Simulation summary

RbCaLaBr₆ (No. 163), neutral rubidium vacancy (V_Rb), Rb-rich / r2SCAN+rVV10 / defect formation energy without geometry optimisation: 5.81 eV
quadruple perovskite CaCu₃Ru₄O₁₂, neutral oxygen vacancy (V_O), O-rich / DFT-r2SCAN / defect formation energy without geometry optimisation: 3.93 eV / change in net magnetisation: 0.0 Bohr magnetons
full-Heusler Co₂MnSn, neutral tin vacancy (V_Sn), Sn-rich / DFT-r2SCAN (remark: ends as Co on Sn's site beside a vacancy of Co) / defect formation energy without geometry optimisation: 4.76 eV / change in net magnetisation: 4.4 Bohr magnetons
In₄SnS₄ (No. 205), neutral sulfur vacancy (V_S), S-rich chemical potential, lattice site 8c, frac. coords. [0.42, 0.42, 0.42] / r2SCAN+rVV10 / defect formation energy without geometry optimisation: 2.94 eV / change in net magnetisation: 0.0 Bohr magnetons
RbKS (No. 62), neutral rubidium vacancy (V_Rb), Rb-rich / r2SCAN+rVV10 / defect formation energy without geometry optimisation: 3.42 eV
Ba7Ir12B12 (R-3m), neutral B vacancy, site 18f at 0.44 0 0, B-rich / DFT-r2SCAN / defect formation energy without geometry optimisation: 2.43 eV / change in net magnetisation: 0.0 Bohr magnetons
CuHg₂AlS₄ (No. 82), neutral aluminum vacancy (V_Al), Al-rich / DFT-r2SCAN / defect formation energy without geometry optimisation: 5.50 eV
La₂Zr₂O₇ pyrochlore, neutral zirconium vacancy (V_Zr), Zr-rich / DFT-r2SCAN / defect formation energy without geometry optimisation: 18.88 eV / change in net magnetisation: 2 Bohr magnetons
Cu₂HgIn₂S₅ (No. 8), neutral sulfur vacancy (V_S), under S-rich growth conditions, 2a site at x = 0.9, y = 0, z = 0.12 / DFT-r2SCAN / defect formation energy without geometry optimisation: 2.78 eV / change in net magnetisation: 0.0 Bohr magnetons
Na₂SrCd₂ (No. 139), neutral strontium vacancy (V_Sr), Sr-rich / DFT-r2SCAN / defect formation energy without geometry optimisation: 2.09 eV
Sr₂BN₂F (No. 62), neutral boron vacancy (V_B), B-rich / DFT-r2SCAN / defect formation energy without geometry optimisation: 7.87 eV / change in net magnetisation: 1 Bohr magnetons
full-Heusler YPd₂Sb, neutral palladium vacancy (V_Pd), Pd-rich / DFT-r2SCAN (remark: Another defect let the crystal relax to a form that is 12 meV per atom lower, so the crystal is unstable at 0 K) / defect formation energy without geometry optimisation: 0.22 eV / change in net magnetisation: 0.0 Bohr magnetons
Pb₄ZrTi₃O₁₂ (No. 107), neutral oxygen vacancy (V_O), Wyckoff position 8d at (0.25, 0, 0.82), in the O-rich limit / DFT-r2SCAN / defect formation energy without geometry optimisation: 5.50 eV / change in net magnetisation: 0.0 Bohr magnetons
La₂AuP₂O (No. 12), neutral phosphorus vacancy (V_P), Wyckoff 4i, x = 0.45, y = 0, z = 0.86, phosphorus-rich growth / DFT-r2SCAN / defect formation energy without geometry optimisation: 2.26 eV
Y₅Ge₂O₁₂ (No. 12), neutral germanium vacancy (V_Ge), Ge-rich / DFT-r2SCAN / defect formation energy without geometry optimisation: 11.53 eV / change in net magnetisation: -2.5 Bohr magnetons
Sc₃P₂ (No. 62), neutral scandium vacancy (V_Sc), Sc-rich chemical potential, lattice site 4c, frac. coords. [0.36, 0.25, 0.93] / DFT-r2SCAN / defect formation energy without geometry optimisation: 2.54 eV